DFT-HSE06 predicts that a Ni dopant on a Mg site in ordered Mg0.25Zn0.75Se (space group P-43m, cubic) (an ordered alloy) has a minimum Ni–Se interatomic distance in charge state 0 of 2.42 Å, a magnitude of the Ni displacement from its lattice site for defect charge 0 of 0.13 Å, a minimum Ni–Se interatomic distance in charge state -1 of 2.42 Å and a magnitude of the Ni displacement from its lattice site for defect charge -1 of 0.02 Å.